Simulation summary

With GGA-PBE, we obtain for a neutral nitrogen-on-carbon antisite in C1 Ca1 N2 in #166 (32-site supercell) a net spin moment of the cell of 1 μB and a largest spin moment on one atom of 0.203 μB.